{"formula": "reaction W((CH3)3CN)2(N(CH3)2)2(g) + 9 H2(g) → W(s) + 2 N2(g) + 12 CH4(g)", "xc": "ωB97M(2) with measured sublimation enthalpies", "remark": "the same calculation in ωB97M-V missed its lab check", "ΔH_rxn(298 K) [eV]": -7.19}
{"formula": "the reaction 6 AlH3(N(CH3)3)(g) + 1/2 [ScCl3]2(g) → Al3Sc(s) + 3 AlCl(g) + 6 N(CH3)3(g) + 9 H2(g)", "xc": "CCSD(T) with measured sublimation enthalpies and rev-vdW-DF2's formation energy of the solid", "ΔH_rxn(298 K) [eV]": 5.51}
{"formula": "the reaction RuCl4(g) + 7/6 Al(CH3)3(g) → RuAl(s) + 1/6 AlCl3(g) + 7/2 CH3Cl(g)", "xc": "CCSD(T) with measured sublimation enthalpies and rev-vdW-DF2's formation energy of the solid", "ΔH_rxn(298 K) [eV]": -3.65}
{"formula": "reaction Mo(PhMe)2(g) + 3 H2(g) → Mo(s) + PhMe(g) + 7/2 C2H4(g)", "xc": "ωB97M(2) with measured sublimation enthalpies", "remark": "the same calculation in ωB97M-V missed its lab check", "ΔH_rxn(298 K) [eV]": 0.30}
{"formula": "deposition of solid Ni from gaseous Ni(CH2CHCH2)2 and O3 by Ni(CH2CHCH2)2 + 12 O3 → Ni + 6 CO2 + 5 H2 + 12 O2, with all other species gaseous", "xc": "ωB97M-V with measured sublimation enthalpies", "remark": "this method missed its lab check", "ΔH_rxn(298 K) [eV]": -49.13}
{"formula": "reaction Ir(EtCp)(chd)(g) + 9/2 CH3OH(g) → Ir(s) + 13/2 C2H4(g) + 9/2 HCHO(g)", "case": "chd: 1,3-cyclohexadiene", "xc": "CCSD(T) with measured sublimation enthalpies", "ΔH_rxn(298 K) [eV]": 5.93}
{"formula": "reaction Ru(cymene)(chd)(g) + 23/2 O3(g) → Ru(s) + 16 CO2(g) + 17/2 H2(g) + 5/2 H2O(g)", "case": "chd: 1,3-cyclohexadiene, cymene: p-cymene", "xc": "ωB97M(2) with measured sublimation enthalpies", "remark": "the same calculation in ωB97M-V missed its lab check", "ΔH_rxn(298 K) [eV]": -92.34}
{"formula": "the reaction Sc(Me-amd)3(g) + SiH3N(CH3)2(g) → ScSi(s) + CH3NCH2(g) + 3 C2H4(g) + 6 HCN(g) + 13/2 H2(g)", "case": "Me-amd: N,N'-dimethylacetamidinate", "xc": "ωB97M(2) with measured sublimation enthalpies and rev-vdW-DF2's formation energy of the solid", "remark": "the same calculation in ωB97M-V missed its lab check", "ΔH_rxn(298 K) [eV]": 13.30}
{"formula": "reaction Ni(Me-amd)2(g) + 11 AlH(CH3)2(g) → NiAl3(s) + 2 Al(Me-amd)(CH3)2(g) + 6 Al(CH3)3(g) + 11/2 H2(g)", "case": "Me-amd: N,N'-dimethylacetamidinate", "xc": "CCSD(T) with measured sublimation enthalpies and rev-vdW-DF2's formation energy of the solid", "ΔH_rxn(298 K) [eV]": -10.21}
{"formula": "the reaction Mo((CH3)3CN)2(N(CH3)2)2(g) + 3 SiH2I2(g) → MoSi2(s) + 2 (CH3)3CNH2(g) + 2 CH3NCH2(g) + SiI2(g) + 4 HI(g)", "xc": "ωB97M-V with measured sublimation enthalpies and rev-vdW-DF2's formation energy of the solid", "remark": "this method missed its lab check", "ΔH_rxn(298 K) [eV]": 1.46}
{"formula": "the reaction Cu(acac)2(g) + 2 AlH3(N(CH3)3)(g) → Cu(s) + 2 AlH2(acac)(g) + 2 N(CH3)3(g) + H2(g)", "case": "acac: acetylacetonate", "xc": "ωB97M-V with measured sublimation enthalpies", "remark": "this method missed its lab check", "ΔH_rxn(298 K) [eV]": -3.19}
{"formula": "overall reaction 5 Ti[N(CH3)2]4(g) + 6 Si2Cl6(g) → Ti5Si3(s) + 9 SiCl4(g) + 20 CH3NCH2(g) + 10 H2(g)", "xc": "ωB97M(2) with measured sublimation enthalpies and rev-vdW-DF2's formation energy of the solid", "remark": "the same calculation in ωB97M-V missed its lab check", "ΔH_rxn(298 K) [eV]": 21.34}
{"formula": "the reaction 5 MoH2Cp2(g) + 6 SiH2I2(g) → Mo5Si3(s) + 10 CpH(g) + 3 SiI4(g) + 6 H2(g)", "xc": "ωB97M(2) with measured sublimation enthalpies and rev-vdW-DF2's formation energy of the solid", "remark": "the same calculation in ωB97M-V missed its lab check", "ΔH_rxn(298 K) [eV]": -2.17}
{"formula": "reaction Cu(hfac)(vtms)(g) + 2 Al(CH3)3(g) → CuAl2(s) + vtms(g) + 11/16 CF2CCHCCF(g) + 63/16 CH3F(g) + 2 CO(g) + 13/8 CH4(g)", "case": "hfac: hexafluoroacetylacetonate, vtms: vinyltrimethylsilane, SiC5H12", "xc": "ωB97M-V with measured sublimation enthalpies and rev-vdW-DF2's formation energy of the solid", "remark": "this method missed its lab check", "ΔH_rxn(298 K) [eV]": 4.21}
{"formula": "reaction Ti(CH3)2Cp2(g) + 2/3 Si3H8(g) → TiSi2(s) + 2 CpH(g) + 1/2 C2H4(g) + 5/3 H2(g) + CH4(g)", "xc": "CCSD(T) with measured sublimation enthalpies and rev-vdW-DF2's formation energy of the solid", "ΔH_rxn(298 K) [eV]": -0.57}
{"formula": "the reaction Rh(CH2CHCHCH2)Cp(g) + 1/2 CH3OH(g) → Rh(s) + CpH(g) + CH2CHCHCH2(g) + 1/2 HCHO(g)", "xc": "ωB97M-V with measured sublimation enthalpies", "remark": "this method missed its lab check", "ΔH_rxn(298 K) [eV]": 0.01}
{"formula": "reaction Pt(acac)2(g) + 3 HCHO(g) → Pt(s) + 3 C2H4(g) + 7 CO(g) + 4 H2(g)", "case": "acac: acetylacetonate", "xc": "ωB97M(2) with measured sublimation enthalpies", "remark": "the same calculation in ωB97M-V missed its lab check", "ΔH_rxn(298 K) [eV]": 3.61}
{"formula": "reaction CoCp2(g) + 2 SiH4(g) → CoSi2(s) + 5 C2H2(g) + 4 H2(g)", "xc": "ωB97M-V with measured sublimation enthalpies and rev-vdW-DF2's formation energy of the solid", "remark": "this method missed its lab check", "ΔH_rxn(298 K) [eV]": 7.02}
{"formula": "the reaction 13 Al(CH3CH(CH2)CH3)3(g) + 3 TiI4(g) → Ti3Al(s) + 12 Al(CH3CH(CH2)CH3)2I(g) + 15/2 CH3CH(CH3)CH3(g) + 15/2 CH3C(CH2)CH3(g)", "xc": "CCSD(T) with measured sublimation enthalpies and rev-vdW-DF2's formation energy of the solid", "ΔH_rxn(298 K) [eV]": -2.61}
{"formula": "reaction Ti(N(CH3)2)3Cp(g) + SiCl4(g) + 8 H2(g) → TiSi(s) + 3 HCN(g) + 8 CH4(g) + 4 HCl(g)", "xc": "ωB97M(2) with measured sublimation enthalpies and rev-vdW-DF2's formation energy of the solid", "remark": "the same calculation in ωB97M-V missed its lab check", "ΔH_rxn(298 K) [eV]": 0.56}